Computed values

Compound & Case & Functional & Remark & Result \\
\hline
gaseous BH2N(C(CH3)(NCH(CH3)2))(CH(CH3)2) & - & ωB97X-D3(BJ) & - & net dipole moment 3.83 D \\
organosilicate glass (SiCOH) with one methyl group to three Si (modelled as Si30C10O55H30) & one CH4 molecule, at one cell's bottleneck, centred 1.74 Å from the nearest atom of the undisturbed glass, closest contact H to H 2.02 Å, at the transition state & r2SCAN+rVV10 & the glass is a bond-switching model & 7th highest harmonic frequency of the guest (host atoms fixed) 1330 cm⁻¹; 8th highest harmonic frequency of the guest (host atoms fixed) 1320 cm⁻¹; 9th highest harmonic frequency of the guest (host atoms fixed) 1310 cm⁻¹; 10th highest harmonic frequency of the guest (host atoms fixed) 280 cm⁻¹; 11th highest harmonic frequency of the guest (host atoms fixed) 220 cm⁻¹; 12th highest harmonic frequency of the guest (host atoms fixed) 190 cm⁻¹ \\